Simulation summary

| Crystal | Symmetry | Case | Functional | Remark | Result | measured |
|---|---|---|---|---|---|---|
| ScAlPAs | Pmn2_1 | (100) slab, 6.1 Å film | HSEsol | - | calculated band gap 1.45 eV | - |
| RbBC7 | Amm2 | - | PBEsol | - | mean atomic volume 13.8 Å^3/atom | - |
| Zr2Co2In | P4/mbm | - | r2SCAN+rVV10 | - | electronic density of states near the Fermi level (within about 0.2 eV) 0.849 states/eV per atom | - |
| Cr2S3 | R-3 | - | AM05 | - | maximum site-projected spin moment 2.410 μB | ordered moment 1.36 μB (β, for Cr, 4.2 K, Cr II site) |
| WMoC2 | Pmm2 | B substituting for C (next to 4 Mo and 2 W), 25% B | PBEsol | - | cell length a 2.850 Å; b lattice parameter 2.907 Å; unit-cell parameter c 5.039 Å; doped-site bond distance d_avg, averaged over the 6 nearest neighbours 2.208 Å; ΔV_atom/V_atom 2.171 % | - |
| HfTi5C3N3 | Pm | neutral antisite nitrogen on the carbon sublattice (site 2 of 3), 24-atom cell, from the pure elements | PBE | - | defect formation energy -1.78 eV | - |
| Y2PtZn | P4/mmm | substitutional indium impurity at the zinc site, 1 in 8 | PET-OMat-S (machine-learned potential) | - | substitution energy -0.16 eV | - |
| Sb2AsS2 | C2/m | (110) surface, 14.7 Å film | PBEsol | - | nearest-neighbor distance averaged over all atoms 2.492 Å; film thickness measured between the outermost atomic centers 14.59 Å; minimum distance between any two atoms 2.412 Å | - |
| Sc2In3AlN6 | C2/m | - | PBEsol | - | enthalpy of formation -0.76 eV/atom | - |
| B2 ZrRu | Pm-3m | neutral antisite zirconium on the ruthenium sublattice, 32-atom cell, Zr-rich | r2SCAN | - | defect formation energy 1.31 eV | - |
| InGa2AlSb4 | R3m | (11-20) slab, 8.8 Å film | r2SCAN | - | ionization energy 4.86 eV | - |
| Nowotny–Juza LiZnP | - | (110) slab, 18.3 Å film | PBE | - | surface energy 0.59 J m⁻² | - |
| Cd2HgSeTe2 | P3m1 | (11-20) surface, 9.0 Å film | SCAN | doubtful: it includes the strain energy of another functional's geometry | surface energy 0.20 J m⁻² | - |
| GeCSi6 | R3 | - | GFN1-xTB (tight binding) | doubtful: the reference from which the result counts may be unsound | alloy formation enthalpy from the R-3 parent compounds GeSi3 and CSi3 127.8 meV atom⁻¹ | - |
| ordered Ta0.5Nb0.5Te4 | P422 | (100) slab, 19.4 Å film | PBEsol | - | nearest-neighbor distance averaged over all atoms 2.862 Å; film thickness measured between the outermost atomic centers 17.17 Å; minimum distance between any two atoms 2.832 Å | - |
| ordered Ge0.8Si0.2 | C2/m | (100) slab, 17.1 Å film, hydrogen-capped | PBE | doubtful: the cell's symmetry or starting geometry may have kept it from a lower structure | ionization energy 4.40 eV | - |
| TiPtSe2Te2 | Cm | - | r2SCAN | doubtful: it includes the strain energy of another functional's geometry | enthalpy of formation -0.75 eV/atom | - |
| fcc Cu | - | - | PBEsol | - | cell length a 3.577 Å; calculated density 9.219 g cm⁻³; nearest-neighbor distance averaged over all atoms 2.530 Å; minimum distance between any two atoms 2.530 Å | a = 3.61 Å (fcc, 298 K), density 8900 kg/m³ (300 K) |
| Sr2H3I | P-3m1 | (11-20) surface, 6.4 Å film | r2SCAN | - | electron affinity 0.91 eV | - |
| Si | C2/m | - | r2SCAN | - | cell length a 13.83 Å; b lattice parameter 3.844 Å; unit-cell parameter c 6.334 Å; calculated density 2.231 g cm⁻³; nearest-neighbor distance averaged over all atoms 2.338 Å; lattice angle β of the conventional cell 96.80 degrees | Si (diamond, Fd-3m): density 2.329 g/cm³ (300 K) |
| In2Ga2SbAs3 | R3m | neutral antisite gallium on the arsenic sublattice (next to 3 Ga and 1 In), 32-atom cell, from the pure elements | PBE | - | defect formation energy 1.29 eV | - |
| In6TeSSe4 | Cm | sheet, 1 layer | r2SCAN+D4 | - | harmonic mean of the directional hole effective masses 0.316 m₀ | - |
| W2MoO9 | Cmmm | - | LDA | doubtful: it includes the strain energy of another functional's geometry | enthalpy of formation -2.35 eV/atom | - |
| Cs5Sr2Sb3 | I4/mmm | (100) surface, 5.9 Å film | r2SCAN | doubtful: it includes the strain energy of another functional's geometry | surface energy 0.23 J m⁻² | - |